Simulation summary

r2SCAN+rVV10 run on triclinic RhPS₄ [P1̄, No. 2] finished: closest P–S contact distance = 2.00 Å, closest Rh–S contact distance = 2.36 Å
r2SCAN run on orthorhombic Na₃Yb₂(BO₃)₃ [Amm2, No. 38] finished: closest B–O contact distance = 1.35 Å, closest Na–O contact distance = 2.25 Å, closest Yb–O contact distance = 2.29 Å
r2SCAN run on cubic Ca₆Mg₂O [Fm3̄m, No. 225] finished: 450 nm reflectance = 59 %, 550 nm reflectance = 63 %, 633 nm reflectance = 60 %, 650 nm reflectance = 61 %
r2SCAN run on MoCrB3 [Cmcm] finished: volume per atom = 8.7 A^3/atom
r2SCAN run on Rh2AuSn [Fm-3m] finished: absorption cross section per unit volume of a small sphere in water from 400 to 700 nm = 18 μm²/μm³, absorption cross section per unit volume of a small sphere in water from 700 to 1350 nm = 5.1 μm²/μm³
r2SCAN run on orthorhombic B₂SO₆ [Ibam, No. 72] finished: m*_DOS (electrons) = 0.72 m0, effective density of states in the conduction band at room temperature = 1.5e+19 per cm³, energy separation to the next conduction band = 0.63 eV, effective mass (holes) = 2.7 m0, m*_DOS,h = 2.7 m0, Nv at room temperature = 1.1e+20 per cm³
r2SCAN run on rhombohedral Ta₂Mn₃Ni [R3̄m, No. 166] finished: magnetic moment = 0.00 μ_B/atom
r2SCAN run on CaPdP2O7 [Imma] finished: Pugh ratio (K/G) = 2.04, longitudinal elastic wave velocity (vl) = 5.87 km/s, shear wave velocity = 3.20 km/s, average elastic wave velocity vm = 3.56 km/s, Debye temperature = 456 K, κph,min = 1.3 W/m·K